With transition-state theory on ωB97M-V//r²SCAN+rVV10, we obtain for the reaction C3H7O* + H2O → iPrOH + OH* at a full inhibitor layer of isopropanol (bound by iPrOH + OH* → C3H7O* + H2O; 5.0 per nm²) on amorphous HfO2 with 6.7 OH per nm² (1.19 nm² cell, gas at 10 Pa) (remark: r2SCAN+rVV10 missed its lab check on layers' densities and losses; an unconfirmed saddle; one patch of a glass that a learned potential made; the top comes before the co-reactant splits; with estimated vibrations) an Arrhenius activation energy of the reaction from the adsorbed state at 250 °C of 0.84 eV, a log10[k(250 °C)/s⁻¹] for the adsorbed precursor state reacting of 7.3 and a log10 of the reactive uptake coefficient at 250 °C of -2.6.